Formula & Symmetry & System & Method & Remark & Result \\
\hline
LaAlGe2 & - & (001) film, about 7 Å thick (on the ordered crystal's own axes), with Co for the outermost Al & vdW-DF-C09 & - & density of states within about 0.2 eV of the Fermi level 0.982 states/eV per atom \\
RuTi$_2$ & Cmcm & - & MS-B86bl & - & density of states within about 0.2 eV of the Fermi level 0.757 states/eV per atom \\
CNi$_6$Zn$_2$ & Fm-3m & (111) surface, thickness t = 16.6 Å & DFT-HSE06 & - & density of states within about 0.2 eV of the Fermi level 0.278 states/eV per atom \\
CaPtP & P213 & (110) surface, 8.7 Å film & DFT-r2SCAN & - & density of states within about 0.2 eV of the Fermi level 0.312 states/eV per atom \\
WCo5Al4 & P4/mmm & (110) surface, 3.9 Å film & DFT-PBEsol & - & density of states within about 0.2 eV of the Fermi level 0.930 states/eV per atom; spin polarisation near the Fermi level -40.08 %; largest spin moment on one atom 1.158 μB \\
Ag$_3$CoZn$_4$ & P4/mmm & (110) surface, thickness t = 10.1 Å & DFT-PBEsol & - & density of states within about 0.2 eV of the Fermi level 0.501 states/eV per atom \\
Ba$_2$CaNbO$_6$ & C2/m & (010) surface, thickness t = 11.9 Å & DFT-r2SCAN & - & density of states within about 0.2 eV of the Fermi level 0.948 states/eV per atom \\
LaRh$_2$Si$_2$ & I4/mmm & (100) surface, thickness t = 6.1 Å & N12 & - & density of states within about 0.2 eV of the Fermi level 0.798 states/eV per atom \\
FeGa$_6$Y$_2$ & - & (111) thin film, ~15 Å thick, indexed on the ordered crystal's axes, outermost Ga replaced by Al & SOGGA & - & density of states within about 0.2 eV of the Fermi level 0.502 states/eV per atom; spin polarisation near the Fermi level -25.75 %; largest spin moment on one atom 1.803 μB \\
CrB-type BNb & - & - & r2SCAN+D3(BJ)-ATM & - & density of states within about 0.2 eV of the Fermi level 0.235 states/eV per atom; mean Fermi velocity 5.868 10⁵ m/s \\
FeMn$_2$Sn & F-43m & (110) surface, thickness t = 4.2 Å & HISS & - & density of states within about 0.2 eV of the Fermi level 0.325 states/eV per atom; spin polarisation near the Fermi level -18.67 %; largest spin moment on one atom 4.443 μB \\
Co3Pt4Cu & P4/mmm & (110) surface, 5.7 Å film & HISS & doubtful: the cells may be in different spin or electronic states, so their differences needn't come from the stated change & density of states within about 0.2 eV of the Fermi level 0.351 states/eV per atom; spin polarisation near the Fermi level -35.59 %; largest spin moment on one atom 2.642 μB \\
Sr2ZnAl3 & Cm & (010) surface, 4.7 Å film & DFT-HSE06 & - & density of states within about 0.2 eV of the Fermi level 0.814 states/eV per atom \\
NiRh$_3$Ru$_4$ & P-6m2 & (11-20) surface, thickness t = 4.0 Å & DFT-r2SCAN & - & density of states within about 0.2 eV of the Fermi level 1.075 states/eV per atom; spin polarisation near the Fermi level 4.60 %; largest spin moment on one atom 0.995 μB \\
CTaZr & C2/m & (110) surface, thickness t = 9.1 Å & SG4 & - & density of states within about 0.2 eV of the Fermi level 0.742 states/eV per atom \\
ZrCoCu2 & I4/mmm & - & MS0 & - & density of states within about 0.2 eV of the Fermi level 0.350 states/eV per atom; mean Fermi velocity 4.450 10⁵ m/s \\